Task: estimate the MACE-MPA-0 (machine-learned potential) result for Co1 Na5 O2 Se1 (space group P4/mmm).
Answer: shear modulus (Hill average) 18.80 GPa, Young's modulus (Hill average) 47.55 GPa, elastic constant C11 65.20 GPa, elastic constant C12 7.86 GPa, elastic constant C13 20.61 GPa and elastic constant C33 79.78 GPa

Q: What does GGA-PBEsol give for Ag1 Ni2 Sn1 (space group Ama2) (at p = 6 GPa)?
A: The volume is 13.8 Å³/atom.